Simulation summary

monoclinic Ru2O3 (ruthenium(III) oxide) (C2/m, no. 12) by PBEsol+DMFT → largest lasting moment of a d shell in the paramagnet 0.130 μB, largest instantaneous moment of a d shell 1.362 μB, mass enhancement of the quasiparticles 1.260
tetragonal Ni9InSn2 (P4/mmm, no. 123) by PBEsol+DMFT → largest lasting moment of a d shell in the paramagnet 0.174 μB, largest instantaneous moment of a d shell 1.001 μB, mass enhancement of the quasiparticles 1.669
rhombohedral Co4Ag3 (R-3m, no. 166), [11-20] axis strained uniaxially by +0.75% by PBEsol+DMFT → largest lasting moment of a d shell in the paramagnet 1.170 μB, largest instantaneous moment of a d shell 1.743 μB, mass enhancement of the quasiparticles 3.251
orthorhombic VAu2 (Cmcm, no. 63), (010) biaxial strain, ε = +2.4% by PBEsol+DMFT → largest lasting moment of a d shell in the paramagnet 2.468 μB, largest instantaneous moment of a d shell 2.881 μB